Calculated properties

SrOsO3 (space group C2/m), (001) surface, t_film = 16.4 Å by DFT (PBEsol) (remark: doubtful: the gap is so narrow that the bands may be crossed or inverted) -> theoretical electronic band gap 0.04 eV
BaGeOsO6 (space group P312), (11-20) surface, t_film = 5.2 Å by DFT (r2SCAN) -> theoretical electronic band gap 2.04 eV
Mg2SeTe (space group I-42d) by SCAN0 -> theoretical electronic band gap 4.26 eV
Ba2As (space group I4/mmm) by hybrid DFT (HSE06) -> theoretical electronic band gap 0.00 eV
Sc2Zr2Fe2SiGe3 (space group Cm) by DFT (PBEsol) -> theoretical electronic band gap 0.00 eV
SrCu (space group R-3m), (11-20) surface, t_film = 6.4 Å by r2SCAN+SOC -> theoretical electronic band gap 0.00 eV
LaCO (space group C2/m), (010) surface, t_film = 5.9 Å by HSE06@PBE -> theoretical electronic band gap 4.31 eV
LiMg2Ni3H9 (space group P-3m1) by LAK -> theoretical electronic band gap 0.00 eV
MgPdGa (space group P-62m), (10-10) surface, t_film = 14.9 Å by r2SCAN+SOC -> theoretical electronic band gap 0.00 eV
Ni3Au2In2 (space group R-3m), (0001) surface, 6.7 Å film by HSEsol -> theoretical electronic band gap 0.00 eV
CaInO2Cl (space group C2/m), (100) surface, t_film = 16.2 Å by HISS -> theoretical electronic band gap 4.08 eV
CaMg2Rh (space group Pnma) by hybrid DFT (HSE06) -> theoretical electronic band gap 0.00 eV